DFT results

monoclinic ZrO2 (P21/c), Ti on Zr's site, charge -1, spin 1/2, about C1 symmetry, nucleus: O with 3 Zr at 2.13 to 2.25 Å and 1 Ti at 2.20 Å, 2.2 Å from the atom with the most spin by r2SCAN on HSE06 geometries → ¹⁷O quadrupole coupling constant -0.53 MHz, N↑ − N↓ in the atom's Voronoi cell 0.009 electrons
gallium zinc oxide (amorphous, 1 Ga per 5 Zn), O atom (bonded to 1 Ga and 3 Zn; 2.96 Å from the defect) at an O vacancy with one H 2.1 Å away (charge -1; as H on metal; the missing O was bonded to 1 Ga and 2 Zn; the metals nearest to the vacant site are Ga at 1.4 Å, Zn at 1.7 Å, Zn at 1.7 Å, Zn at 2.9 Å and Ga at 3.2 Å) by HSE06 on r2SCAN geometries (remark: such values missed their lab check; a learned potential made the glass; metals trap two of the electrons, and in HSE06 such forms are almost never as stable as charge +1) → C_Q(¹⁷O) 2.81 MHz
a-InGaZnO₄ obtained at a quenching rate of 3 K ps⁻¹, O atom (bonded to 3 In and 1 Zn; 3.86 Å from the defect) at interstitial H (charge +1; as a hydroxyl; nearest metals Ga at 2.4 Å, Zn at 2.5 Å, In at 2.6 Å, In at 3.1 Å and Zn at 3.1 Å) by DFT-r2SCAN (remark: not checked against measurements; a learned potential made the glass; without the cell's charged background, about 0.2 eV higher per unit of positive charge; with the core hole its sign may differ) → ΔE_B(O 1s, initial state) with respect to the pristine-film O average -0.24 eV, O 1s BE shift (initial state only, same atom, defective minus pristine) 0.18 eV
gallium zinc oxide (amorphous, 2 Ga per 1 Zn), H atom (neighbours Ga at 1.58 Å (which has 3 O); nearest O at 2.79 and 2.84 Å) at an O vacancy holding one H (charge 0; as H on metal; the missing O was bonded to 3 Ga; nearest metals Ga at 2.2 Å, Ga at 2.3 Å, Ga at 2.4 Å, Ga at 2.7 Å and Zn at 3.0 Å) by DFT-r2SCAN (remark: not checked against measurements; a learned potential made the glass; this form is never the stable one in HSE06) → A_iso(¹H) 35.9 MHz, ¹H hyperfine interaction along the principal axis of weakest coupling 32.6 MHz, principal hyperfine parameter A_ii of ¹H (second largest in magnitude) 34.4 MHz, principal hyperfine parameter A_ii of ¹H (largest in magnitude) 40.6 MHz